Simulation summary

compound, space group, system, method, remark, result
Ge, -, "defect pair of sulfur at a substitutional site and an oxygen interstitial, at the measured lattice, charge 0, C1 symmetry, local vibrational mode: the 2nd highest of 4", DFT-r2SCAN, -, harmonic frequency 464 1/cm; vibrational wavenumber in the harmonic approximation using a cell with 64 sites and a single k point 453 1/cm; harmonic vibrational frequency with ¹⁸O substituted for ¹⁶O at the defect O atom 448 1/cm
beta-Si3N4, -, "carbon interstitial, charge +4, Cs symmetry, local vibrational mode: the highest of 2, mainly a stretch of N-C", HSE06 at r2SCAN's lattice, -, harmonic frequency 1496 1/cm
amorphous SiO2 with 4.1 OH/nm², -, "band of the O-H stretch of OH bonded to Si (one mode per cell) at the reacting site after the step O-H* + (O)2HfCl2* → (O)3HfCl* + HCl (earlier: HfCl4 binds at O-H and loses Cl as HCl, then the grafted group loses Cl as HCl to another O-H), cell area 1.5 nm²", DFT-PBEsol, "such values missed their lab check in r2SCAN+rVV10; one small patch, and a learned potential made the glass; the product may have lower forms", harmonic vibrational frequency 3753 1/cm
monoclinic InGaZnO4, P2/m, "defect pair of aluminum substituting for gallium and a hydrogen interstitial, Ga and Zn ordered in rows, charge +1, C1 but nearly Cs symmetry, local vibrational mode: the 4th highest of 4, a bend or wag of H across its bond to O", DFT-r2SCAN, may lie within the host's longitudinal optical band, harmonic frequency 707 1/cm
(2×1) Si(001) with H termination everywhere else, -, "band of the antisymmetric Si-H stretch of SiH3 bonded to Ge (4 modes per cell) at the reacting site after the step Si2H6(g) → SiH3* + SiH3* (at the two atoms of one dimer (bare Ge and bare Ge)), cell area 2.4 nm²", rev-vdW-DF2, the product may have lower forms, intensity-weighted mean harmonic frequency 2148 1/cm
ZnO, -, "defect pair of nitrogen substituting for oxygen and a hydrogen interstitial, charge 0, Cs symmetry, local vibrational mode: the 3rd highest of 3, a bend or wag of H across its bond to N", PBEsol at r2SCAN's lattice, -, harmonic frequency 730 1/cm
"hydroxylated monoclinic HfO2(-111), with 2.3 terminal OH and 2.3 bridging OH per nm²", -, "band of the bend of OH bonded to two Hf (the highest in wavenumber of 5 such; one mode per cell) at the reacting site after the step O-H* + HfCl4 → O-HfCl3* + HCl, 1.3 nm² cell", DFT-PBEsol, such values missed their lab check in r2SCAN+rVV10; the product may have lower forms, harmonic vibrational frequency 1151 1/cm
MgO, Fm-3m, "N on O's site next to Na on Mg's site, charge +3, C1 symmetry, local vibrational mode: the 3rd highest of 3, mainly a stretch of Mg-N", HSE06 at r2SCAN's lattice, "its lab check passed, but had no case like this; may lie within the host's longitudinal optical band", harmonic frequency 734 1/cm
AlN(10-10) with NH2 and H coadsorbed one per site on all first-layer Al and N atoms respectively, -, "band of the Al-N stretch of NH bonded to Al and Hf (mixed with the Hf-N stretch of NH bonded to Al and Hf; wag of NH2 bonded to Al and Hf; one mode per cell) at the reacting site after the step N-H* + HfCl4 → N-HfCl3* + HCl, cell area 0.9 nm²", r2SCAN+rVV10, noisy force constants; the product may have lower forms, harmonic vibrational frequency 840 1/cm
beta-Ga2O3, C2/m, "vacancy of Ga next to interstitial H, charge -1, at a 4-fold site of Ga, Cs symmetry, local vibrational mode: the highest of 2, mainly a stretch of O-H", DFT-r2SCAN, -, harmonic frequency 3577 1/cm; harmonic vibrational frequency of the deuterated defect (H → D) 2604 1/cm; ¹⁸O-labelled mode wavenumber in the harmonic approximation (label replacing one ¹⁶O at 0.97 Å from the H of the defect) 3565 1/cm
HfZrO4, Pc, "Al on Zr's site next to interstitial H, polar orthorhombic phase, Hf and Zr in alternate (001) planes, charge -2, C1 symmetry, local vibrational mode: the 2nd highest of 3", PBEsol at r2SCAN's lattice, -, vibrational wavenumber in the harmonic approximation using a cell with 96 sites and a single k point 1134 1/cm
tungstenite (WS2), P6_3/mmc, "defect pair of chlorine substituting for sulfur and nitrogen substituting for sulfur, 2H polytype, at the measured lattice, charge 0, C3v symmetry, local vibrational mode: the 3rd highest of 3, mostly of atoms other than the defect's N, in a phonon gap", RPBE, "its lab check passed, but had no case like this", harmonic frequency 195 1/cm
hydroxylated alpha-Al2O3 (0001) carrying 15.3 × 10¹⁴ bridging OH/cm², -, "band of the bend of CH bonded to two C and Hf (mixed with the C-C stretch of CH bonded to two C and Hf; the highest in wavenumber of 8 such; one mode per cell) at the reacting site after the step O-H* + Hf(MeCp)2Me(OMe) → O-Hf(MeCp)2(OMe)* + CH4, cell area 1.4 nm²", rev-vdW-DF2, such values missed their lab check in r2SCAN+rVV10; the product may have lower forms, harmonic vibrational frequency 1407 1/cm
GaN, -, "defect pair of indium substituting for gallium and a hydrogen interstitial, charge +1, Cs symmetry, local vibrational mode: the 5th highest of 6, mostly of atoms other than the defect's H, in a phonon gap", DFT-r2SCAN, "its lab check passed, but had no case like this", harmonic frequency 452 1/cm; mode wavenumber in the harmonic approximation (one N 1.03 Å from the defect's H labelled as ¹⁵N rather than ¹⁴N) 440 1/cm
2H-WSe2, P6_3/mmc, "defect pair of oxygen substituting for selenium and a tungsten monovacancy, 2H polytype, at the measured lattice, charge 0, Cs symmetry, local vibrational mode: the 2nd highest of 4, an asymmetric W-O-W stretch", DFT-r2SCAN, the ground state's spin is unsure, harmonic frequency 452 1/cm; harmonic vibrational frequency with ¹⁸O substituted for ¹⁶O at the defect O atom 428 1/cm
gaseous OsO2Cl, -, name: chlorodioxoosmium, ωB97X-D3(BJ), -, mode 1 harmonic frequency (6 modes sorted low to high) 165 1/cm; mode 2 harmonic frequency (6 modes sorted low to high) 171 1/cm; mode 3 harmonic frequency (6 modes sorted low to high) 299 1/cm; mode 4 harmonic frequency (6 modes sorted low to high) 450 1/cm; mode 5 harmonic frequency (6 modes sorted low to high) 1012 1/cm; mode 6 harmonic frequency (6 modes sorted low to high) 1108 1/cm
4H-SiC, -, "defect pair of magnesium substituting for silicon and an oxygen interstitial, 4H polytype, charge 0, Cs symmetry, local vibrational mode: the only one, mainly a stretch of C-O", DFT-r2SCAN, -, harmonic frequency 1311 1/cm; harmonic vibrational frequency with ¹⁸O substituted for ¹⁶O at the defect O atom 1280 1/cm; harmonic vibrational frequency with carbon-13 substituted for carbon-12 at a neighbouring site 1.32 Å from the defect's oxygen atom 1283 1/cm
h-BN, P63/mmc, "vacancy of B next to interstitial H, at the measured lattice, charge 0, Cs symmetry, local vibrational mode: the only one, mainly a stretch of N-H", RPBE, -, harmonic frequency 3279 1/cm
gaseous TaCl2I, -, name: dichloroiodotantalum, ωB97X-D3(BJ), a ground state's spin is unsure, mode 1 harmonic frequency (6 modes sorted low to high) 56 1/cm; mode 2 harmonic frequency (6 modes sorted low to high) 61 1/cm; mode 3 harmonic frequency (6 modes sorted low to high) 86 1/cm; mode 4 harmonic frequency (6 modes sorted low to high) 226 1/cm; mode 5 harmonic frequency (6 modes sorted low to high) 402 1/cm; mode 6 harmonic frequency (6 modes sorted low to high) 402 1/cm
gaseous WBr2, -, name: tungsten dibromide, ωB97X-D3(BJ), -, mode 1 harmonic frequency (3 modes sorted low to high) 41 1/cm; mode 2 harmonic frequency (3 modes sorted low to high) 253 1/cm; mode 3 harmonic frequency (3 modes sorted low to high) 293 1/cm
bare (0001)-oriented Ru, -, "band of the antisymmetric deformation of CH3 bonded to three Ru (the lower in wavenumber of 2 such; one mode per cell) at the reacting site before the step Me* + H* → CH4 (earlier: CH4 dissociates at a bond to H), cell area 1.0 nm²", DFT-PBEsol, such values missed their lab check in r2SCAN+rVV10, harmonic vibrational frequency 1192 1/cm
GaAs, -, "hydrogen interstitial, charge +1, C3v symmetry, local vibrational mode: the 2nd highest of 2, a bend or wag of H across its bonds to As and Ga, 2-fold degenerate", DFT-r2SCAN, "less sure, as it changed much in a smaller cell", harmonic frequency 366 1/cm